{"compound": "NbOCl2Br", "space_group": "C2", "system": "neutral vacancy on the Nb sublattice (V_Nb), 30-atom host supercell", "method": "vdW-DF-cx", "net μ_spin per cell [Bohr magnetons]": 1, "maximum local spin moment [Bohr magnetons]": 0.542}
{"compound": "Rb2As3 (rubidium arsenide)", "space_group": "Fmmm", "system": "neutral Cu interstitial defect (Cu_i), 30-atom supercell, Rb-rich conditions", "method": "r2SCAN+D4", "defect formation energy [eV]": 1.5}
{"compound": "CaMn2As2 (calcium manganese arsenide)", "space_group": "P-3m1", "method": "PBEsol+DMFT", "long-time d-shell moment in the paramagnet (maximum over sites) [Bohr magnetons]": 4.629, "maximum short-time (τ = 0) d-shell moment [Bohr magnetons]": 4.670}
{"compound": "Sr3Mg3CdLa", "space_group": "I4mm", "method": "vdW-DF-cx", "remark": "doubtful: it includes the strain energy of another functional's geometry", "energy relative to the composition-weighted average of Sr3Mg4La and Sr3Cd4La in their P4/mmm forms [meV atom⁻¹]": 5.643}